DFT results

1. Al₂GaInP₄ (Cm): PET-OMat-S (machine-learned potential) ΔE relative to the Pm ordered structure (62% unlike pairs) 1.525 meV per atom
2. Ga₂In₂P₂SbAs (P1): PBEsol ΔE relative to the Pm ordered structure (62% unlike pairs) 10.66 meV per atom